Computed values

crystal, symmetry, case, method, Ba Bader charge q (ground state) [e]
monoclinic HfO2, P21/c, "Ba on Hf's site next to S on O's site, charge 0, on the O site with 3 Hf at 2.04 to 2.14 Å, atom: Ba with 6 O at 2.34 to 2.64 Å and 1 S at 2.74 Å, part of the defect", DFT (r2SCAN), 1.54